DFT results

Formula & Symmetry & Functional & Enthalpy of formation [eV atom⁻¹] \\
\hline
Mg$_{3}$ZnSe$_{4}$ & #31 & DFT (r2SCAN) & -1.31 \\
Be$_{2}$Sn$_{2}$As$_{3}$P & #5 & DFT (r2SCAN) & -0.26 \\
Ge$_{5}$Te$_{6}$ & #12 & DFT (r2SCAN) & 0.00 \\
Ba$_{3}$NiO$_{4}$ & #55 & DFT (r2SCAN) & -2.23 \\
Heusler Co$_{2}$ZrSn & #225 & DFT (r2SCAN) & -0.40 \\
GaAl$_{2}$N$_{3}$ & #8 & r²SCANh & -1.32 \\
simmonsite (Na$_{2}$LiAlF$_{6}$) & - & r²SCAN+rVV10 & -3.47 \\
HfSe$_{3}$ & #11 & DFT (r2SCAN) & -1.17 \\
Ca2ZrO4 & C2/m & DFT (r2SCAN) & -3.34 \\
orthorhombic Sr$_{2}$ScGaO$_{5}$ & - & DFT (r2SCAN) & -3.08 \\
LiSrAs & #62 & DFT (r2SCAN) & -1.21 \\
Sb$_{4}$Se$_{3}$ & #166 & r²SCAN+rVV10 & -0.18 \\
MgBe$_{2}$Te$_{3}$ & #9 & hybrid DFT (HSE06) & -0.63 \\
RbScMo$_{2}$O$_{8}$ & #164 & r²SCAN+rVV10 & -2.59 \\
Ti$_{4}$CN$_{3}$ & #65 & DFT (r2SCAN) & -1.73 \\
InZr$_{4}$Te$_{8}$ & #166 & DFT (r2SCAN) & -0.97 \\
Ho$_{6}$ZnS$_{4}$ & #63 & r²SCAN+rVV10 & -1.77 \\
ScHf & #187 & DFT (r2SCAN) & 0.04 \\
Ba$_{4}$Zr$_{3}$S$_{10}$ & #139 & r²SCAN+rVV10 & -2.19 \\
MgCu2-type TbAl$_{2}$ & - & DFT (r2SCAN) & -0.59 \\
SrCoRuO5 & P21/c & r²SCAN+U & -1.76 \\
Pr$_{4}$Te$_{3}$Se & #221 & r²SCAN+rVV10 & -1.77 \\
BiMoO$_{4}$ & #14 & DFT (r2SCAN) & -1.79 \\
Rb$_{2}$LiGaF$_{6}$ & #166 & DFT (r2SCAN) & -3.10 \\